Computed values

With r²SCAN+rVV10, we obtain for a free-standing (100) film of 8 cation layers cut from tetragonal (P42/nmc) ZrO2 (indexed on a 3.6 × 3.6 × 5.2 Å cell, with 3 × (O added as a peroxide) on each face per 37 Å² cell) (remark: not checked against measurements; it may have no barrier to the lower form; only metastable) a tensile (+) or compressive (−) surface stress along the cell's 5.20 Å axis of -0.63 N/m, a surface stress perpendicular to the 5.20 Å cell edge (tensile positive) of 2.58 N/m and a surface shear stress magnitude along the 5.20 Å cell vector of 0.88 N/m.
Calculations on an unsupported w-ZnO(11-20) film (P6_3mc, 10 cation layers) (1 × (2 N replacing 3 O) per surface in a 29 Å² cell) with r²SCAN+rVV10 (remark: not checked against measurements) yield a tensile (+) or compressive (−) surface stress along the cell's 5.20 Å axis of -2.65 N/m, a surface stress perpendicular to the 5.20 Å cell edge (tensile positive) of -1.53 N/m and a surface shear stress magnitude along the 5.20 Å cell vector of 0.52 N/m.